Experiment gives SiC (F-43m) a formation enthalpy of -62.7 kJ/mol (3C, 298 K). Calculations on 3C-SiC (F-43m) with LAK (remark: doubtful: it includes the strain energy of another functional's geometry) yield a formation energy from the elements of -0.30 eV per atom.

With optB88-vdW, we obtain for cubic TaSi (Fm-3m, #225) (remark: without LO-TO splitting) a highest-frequency Γ mode without LO–TO splitting of 346 1/cm.